DFT-r2SCAN predicts that RbV2SbO8 (C2/m) has an occupation n_5p per Sb atom of 1.0, a VBM-referenced center of mass of the occupied Sb 5p partial DOS of -4.86 eV, an occupation n_2p per O atom of 4.9 and a VBM-referenced center of mass of the occupied O 2p partial DOS of -1.99 eV.
DFT-r2SCAN predicts that CeTm3S6 (#11) has an occupation n_5d per Ce atom of 1.7, an occupation n_4f per Ce atom of 1.2, a VBM-referenced center of mass of the occupied Ce 4f partial DOS of -0.24 eV, an occupation n_5d per Tm atom of 1.8, an occupation n_3p per S atom of 4.7 and a VBM-referenced center of mass of the occupied S 3p partial DOS of -3.09 eV.
r2SCAN+rVV10 gives C8H12CuN4O6V2 (#14) an occupation n_3d per Cu atom of 9.2, a VBM-referenced center of mass of the occupied Cu 3d partial DOS of -2.22 eV, an occupation n_3d per V atom of 3.0, a VBM-referenced center of mass of the occupied V 3d partial DOS of -3.90 eV, an occupation n_2p per C atom of 2.8 and a VBM-referenced center of mass of the occupied C 2p partial DOS of -5.11 eV.
DFT-r2SCAN gives Zr2Rh (#63) an occupation n_4d per Zr atom of 3.0, an occupied Zr 4d band center relative to the Fermi level of -2.07 eV, an occupation n_4d per Rh atom of 8.3 and an occupied Rh 4d band center relative to the Fermi level of -3.12 eV.
DFT-r2SCAN predicts that PbCd(CO3)2 (#148) has an occupation n_2p per C atom of 1.4, a VBM-referenced center of mass of the occupied C 2p partial DOS of -6.27 eV, an occupation n_2p per O atom of 4.8 and a VBM-referenced center of mass of the occupied O 2p partial DOS of -3.52 eV.
DFT-r2SCAN gives Cu2MgTiS4 (#121) an occupation n_3d per Cu atom of 9.7, a VBM-referenced center of mass of the occupied Cu 3d partial DOS of -1.71 eV, an occupation n_3d per Ti atom of 2.6, a VBM-referenced center of mass of the occupied Ti 3d partial DOS of -2.76 eV, an occupation n_3p per S atom of 5.0 and a VBM-referenced center of mass of the occupied S 3p partial DOS of -3.56 eV.
DFT-r2SCAN gives LaRh2Zn9 (#141) an occupation n_5d per La atom of 3.0, an occupied La 5d band center relative to the Fermi level of -2.35 eV, an occupation n_4f per La atom of 0.2, an occupied La 4f band center relative to the Fermi level of -1.55 eV, an occupation n_4d per Rh atom of 8.8 and an occupied Rh 4d band center relative to the Fermi level of -2.40 eV.
r2SCAN+U predicts that KNa2NpO4 (Fmmm) has an occupation n_2p per O atom of 4.8 and a VBM-referenced center of mass of the occupied O 2p partial DOS of -2.67 eV.
DFT-r2SCAN predicts that Sc4HfRu (#123) has an occupation n_3d per Sc atom of 1.8, an occupied Sc 3d band center relative to the Fermi level of -1.36 eV, an occupation n_5d per Hf atom of 3.2, an occupied Hf 5d band center relative to the Fermi level of -1.16 eV, an occupation n_4d per Ru atom of 7.5 and an occupied Ru 4d band center relative to the Fermi level of -2.27 eV.
DFT-r2SCAN gives Gd2Sc2Ge2O (#139) an occupation n_5d per Gd atom of 2.1, an occupied Gd 5d band center relative to the Fermi level of -2.27 eV, an occupation n_4f per Gd atom of 7.0, an occupied Gd 4f band center relative to the Fermi level of -5.73 eV, an occupation n_3d per Sc atom of 1.7 and an occupied Sc 3d band center relative to the Fermi level of -3.00 eV.
DFT-r2SCAN gives Sc5Pt2Sb (#140) an occupation n_5p per Sb atom of 4.1 and an occupied Sb 5p band center relative to the Fermi level of -3.36 eV.
DFT-r2SCAN predicts that BaMg2InGe (#107) has an occupation n_4s per Ge atom of 1.6, an occupied Ge 4s band center relative to the Fermi level of -8.40 eV, an occupation n_4p per Ge atom of 4.0 and an occupied Ge 4p band center relative to the Fermi level of -2.16 eV.
DFT-r2SCAN predicts that Ba3Zn3Ga2 (#63) has an occupation n_5p per Ba atom of 6.0, an occupied Ba 5p band center relative to the Fermi level of -14.08 eV, an occupation n_3d per Zn atom of 10, an occupied Zn 3d band center relative to the Fermi level of -7.22 eV, an occupation n_4s per Ga atom of 1.7 and an occupied Ga 4s band center relative to the Fermi level of -5.91 eV.
DFT-r2SCAN gives Lu2AlSi2 (Immm) an occupation n_5d per Lu atom of 2.4, an occupied Lu 5d band center relative to the Fermi level of -2.38 eV, an occupation n_4f per Lu atom of 14, an occupied Lu 4f band center relative to the Fermi level of -4.52 eV, an occupation n_3p per Al atom of 2.2 and an occupied Al 3p band center relative to the Fermi level of -3.70 eV.
DFT-r2SCAN gives Ta5WAs2 (#71) an occupation n_4p per As atom of 3.7 and an occupied As 4p band center relative to the Fermi level of -4.41 eV.
DFT-r2SCAN predicts that Sc2HfAg (P4/mmm) has an occupation n_3d per Sc atom of 1.8, an occupied Sc 3d band center relative to the Fermi level of -1.18 eV, an occupation n_5d per Hf atom of 3.2, an occupied Hf 5d band center relative to the Fermi level of -1.07 eV, an occupation n_4d per Ag atom of 9.8 and an occupied Ag 4d band center relative to the Fermi level of -5.17 eV.